Simulation summary

| compound | space group | case | lab value | method | enthalpy of formation [eV/atom] |
|---|---|---|---|---|---|
| Mo2Ru5Zn3 | Cmcm | - | - | r2SCAN | -0.02 |
| SnPd₆HfH | P4mm | ISPIN = 1 | - | r2SCAN | -0.59 |
| ordered In₁.₂₅Al₀.₇₅Te₃ | P1 | - | - | r²SCAN+rVV10 | -0.45 |
| InSbS₃ | R-3 | - | - | r²SCAN+rVV10 | -0.46 |
| SnBe₂GeP₄ | I-4 | - | - | r²SCAN+rVV10 | -0.31 |
| W₂PtN₃ | P-6m2 | - | - | r2SCAN | -0.44 |
| SrBON | P-1 | - | - | HSE06 | -2.04 |
| V₂TeO₇ | P2₁2₁2₁ | - | - | r2SCAN | -2.04 |
| Sr₃Li₂GeTe₂ | P-3m1 | - | - | r²SCAN+rVV10 | -1.23 |
| Al₅Ga₂Sc₂ | P4/mmm | - | - | r2SCAN | -0.41 |
| AlSi₂C₂N | Cmc2₁ | - | - | r2SCAN | -0.70 |
| Th₁₃O₁₄Te₁₂ | I4/mmm | - | - | r²SCAN+rVV10 | -3.03 |
| SnPt₅Sb | P4/mmm | - | - | r2SCAN | -0.34 |
| AlCo₃Nb₂ | P6₃/mmc | - | - | r2SCAN | -0.23 |
| HfReSi | P-62m | - | - | r2SCAN | -0.84 |
| NaSr₄GdYAlB₆O₁₈ | P1 | - | - | r²SCAN0 | -3.13 |
| MoB₂ | C2/m | - | MoB2 (hexagonal, P6/mmm): formation enthalpy -96.3 kJ/mol (298 K) | r2SCAN | -0.19 |
| PdLaSbO | P4/nmm | - | - | r2SCAN | -2.01 |
| AlZn₃AsSe₃ | C222₁ | - | - | r2SCAN | -0.72 |
| Zr5In4 | I4/mmm | - | - | r2SCAN | -0.38 |
| MoS₈ | P-1 | - | - | r²SCAN+D4 | -0.29 |
| TiO₂ | Pnma | - | TiO2 (phase not stated): formation enthalpy -944.7 kJ/mol, or -3.264 eV/atom (298 K) | r2SCAN | -3.25 |
| Al2SeS | R3m | - | - | r2SCAN | -0.92 |
| Pb₂Tl₂S₃ | R-3m | - | - | rev-vdW-DF2 | -0.50 |
| Cr₄Sr₂KP₄ | P4mm | - | - | r²SCAN+rVV10 | -0.72 |
| Ru2GaGe | Fm-3m | - | - | r2SCAN | -0.30 |
| RbH₃N₄O₁₂ | P6₃ | - | - | r²SCAN+rVV10 | -0.65 |
| SrSiP₂ | I-42d | - | - | HSEsol | -0.79 |
| MgCd3S4 | Pm-3m | - | - | r²SCAN+rVV10 | -0.96 |
| TaTlF₈ | Cmmm | - | - | r²SCAN+rVV10 | -2.88 |
| CuK₄Cl₅ | P2₁/m | - | - | r2SCAN | -1.88 |
| ZrScMgN₃ | C2/m | - | - | r2SCAN | -1.79 |